Crystal, Space group, Functional, Computed band-gap energy [eV]
Li2SrHgF8, P-1, HSE06, 1.54
Sr5In4Bi5, P4nc, r²SCAN+rVV10, 0.00
K2MgZnF6, P4/mmm, HSE06, 7.65
Sr2UHfN4, P2/m, HSE06, 0.00
Ti2Ta6V, C2/m, r²SCAN, 0.00
Ca2UMoO6, R3, HSE06, 2.56
Ca2NiH4, C2/c, HSE06, 2.14
Fe6BC, Pmc21, r²SCAN, 0.00
KSnF3, P-1, r²SCAN, 3.73
Ba2PtCuZn6, R-3m, r²SCAN, 0.00
Cs3CmSb2O6, P-3m1, HSE06, 3.65
(PCl4)(ICl2), P-42_1m, HSE06, 3.27
KAgUSe3, Cmcm, HSE06, 1.86
Ca2Nb3O8, C2/m, HSE06, 1.10
BaOsTeO6, P312, HSE06, 1.32
C16H13BrO2S, P-1, HSE06, 3.40